First-principles data

compound, symmetry, system, functional, remark, defect formation energy [eV]
Mg2Nb2O7, P-1, "V_O[0] defect (site 5 of 7), vs. pure elements, 44 atoms/cell", GAM, doubtful: it includes the strain energy of another functional's geometry, 5.19
MgScAu2, P63/mmc, "V_Mg[0] defect, vs. pure elements, 32 atoms/cell", GGA-PBEsol, -, 1.88
Hf2TiZrO8, I-4, "neutral Hf-on-Zr antisite, 48-atom cell, from the pure elements", GGA-PBEsol, -, -0.08
TaCl3Br, Immm, "Br_i[0] defect, vs. pure elements, 30 atoms/cell", r²SCAN+D3(BJ), -, 1.24
Ca2Au3InAl4, P-4m2, "In_i[0] defect, vs. pure elements, 30 atoms/cell", r²SCAN, -, 1.31
O3-NaTiS2, R-3m, "neutral H interstitial, 28-atom cell, from the pure elements", HSE, doubtful: it includes the strain energy of another functional's geometry, 0.70
Hf5Co2Au, I4/mcm, "Au_Co[0] defect, vs. pure elements, 32 atoms/cell", GGA-PBEsol, -, 0.11
YScSn, P4/nmm, "neutral Sc vacancy, 24-atom cell, from the pure elements", PET-OMat-S (machine-learned potential), -, 1.58
Cs2NaAsBr6, Fm-3m, "Br_i[0] defect, vs. pure elements, 30 atoms/cell", HSE, doubtful: it includes the strain energy of another functional's geometry, 1.59
Sc3ZrGa12, P4/mmm, "V_Ga[0] defect (site 3 of 5), vs. pure elements, 32 atoms/cell", PET-OMAD-S (machine-learned potential), -, 0.83
HfZrTaSe6, -, "Ta_Hf[0] defect in a sheet, vs. pure elements, 36 atoms/cell", BLYP, doubtful: it includes the strain energy of another functional's geometry, 1.56
In4PAsSb2, P-4m2, "In_Sb[0] defect, vs. pure elements, 32 atoms/cell", SCAN, doubtful: it includes the strain energy of another functional's geometry, 1.10
Cd4ZnS4Te, Imm2, "Cd_i[0] defect, vs. pure elements, 30 atoms/cell", DFT-LDA, doubtful: it includes the strain energy of another functional's geometry, 1.78
Ti3TaCo8, R3m, "V_Co[0] defect (site 4 of 4), vs. pure elements, 36 atoms/cell", PET-OMat-S (machine-learned potential), -, 1.70
La2Rh2Au, Cmmm, "neutral La vacancy, 25-atom cell, from the pure elements", GGA-PBEsol, -, 3.91
Hf3S2SeTe3, -, "V_S[0] defect in a sheet, vs. pure elements, 36 atoms/cell", DFT-LDA, doubtful: it includes the strain energy of another functional's geometry, 3.84